[r2SCAN+rVV10] P63/mmc Ti2InN(10-10) on F-43m BP(110): shortest distance across = 2.38 Å, interface dipole = -1.17 eV
[r2SCAN] Na4AlSi7ON11 (P31): computed band gap = 4.53 eV
[r2SCAN+rVV10] potassium bromide (100)/Y6WO12(01-12) stack, fit 2: work of separation = 0.891 J/m², shortest distance across = 2.46 Å, interface dipole = 1.00 eV
[r2SCAN+rVV10] Zr3GeO8(101)/trigonal silicon nitride (10-10) stack: work of separation = 2.62 J/m², shortest distance across = 1.57 Å, interface dipole = 0.208 eV
[r2SCAN+rVV10 with HSE06 band edges] zirconium digermanide (010)/titanium dioxide (112) [I4_1/amd] (remark: this method failed a lab check: a barrier's change between two metals on one substrate): electron barrier = 0.196 eV, hole barrier = 3.40 eV
[r2SCAN+rVV10 with HSE06 band edges] film of lanthanum hafnate (110) on copper indium sulfide (110): valence offset (film less substrate) = -2.70 eV, conduction offset (film less substrate) = 2.02 eV
[r2SCAN+rVV10 with HSE06 band edges] film of rubidium chloride (110) on hafnium silicate (100), fit 3: valence offset (film less substrate) = 0.756 eV, conduction offset (film less substrate) = -0.242 eV
[r2SCAN+rVV10] Cu3Au(111) coating on tellurium dioxide (101) (remark: this method failed a lab check: a work of adhesion's change between two substrates): work of separation = 0.760 J/m², work of adhesion (at most twice the metal's surface energy) = 0.761 J/m², contact angle = 122 degrees
[r2SCAN+rVV10] body-centered cubic tungsten(111)/aluminum antimonide (111)B stack, fit 3 (remark: this method failed a lab check: work of separation): work of separation = 3.73 J/m²
[r2SCAN+rVV10 with HSE06 band edges] film of polar orthorhombic zirconia(100) on rhombohedral gallium oxide (01-12): valence offset (film less substrate) = -0.413 eV, conduction offset (film less substrate) = 0.454 eV; vs lab value: the interface of ZrO2 with Ga2O3: valence band offset = 0.3 eV (ZrO2's edge is the higher, single crystal, ZrO2 by ALD, XPS Kraut method); the interface of ZrO2 with Ga2O3 (β): conduction band offset = 1.2 eV (in size, (-201) face, ZrO2 by ALD)
[r2SCAN+rVV10] P42/mnm RuO2(110) on P63mc AlN(10-10) (remark: this method failed a lab check: work of separation): work of separation = 2.29 J/m²
[r2SCAN+rVV10 with HSE06 band edges] Pt(001) on Pb-ended PbTiO3(100) (tetragonal perovskite structure): electron barrier = 1.65 eV